Computed values

Task: estimate the HSE result for Cs2MoOBr5 [I4mm].
Answer: mass per unit volume 3.953 g/cm^3, mean nearest-neighbour distance 2.668 Å, cell parameter a 7.742 Å, lattice parameter c 10.90 Å and avg. 1NN shell distance (Br site) 2.595 Å

Q: What does r²SCAN give for CsRhS2 [R-3m]?
A: The mass per unit volume is 5.536 g/cm^3, the mean nearest-neighbour distance is 2.667 Å, the cell parameter a is 3.749 Å, the lattice parameter c is 22.17 Å and the average of the 6 shortest interatomic distances from the Cs site is 3.373 Å.

Task: estimate the r²SCAN+D3(BJ) result for Ge3S4Se2 [C2/m].
Answer: mass per unit volume 4.449 g/cm^3, mean nearest-neighbour distance 2.421 Å, cell parameter a 13.50 Å, b lattice parameter 3.476 Å, lattice parameter c 8.449 Å and lattice angle β of the conventional cell 108.4 degrees

Task: estimate the r²SCAN+D3(BJ) result for Zr2TiTe6 [P-3m1].
Answer: mass per unit volume 6.251 g/cm^3, mean nearest-neighbour distance 2.856 Å, cell parameter a 3.918 Å, lattice parameter c 19.90 Å and average of the 6 shortest interatomic distances from the Zr site 2.889 Å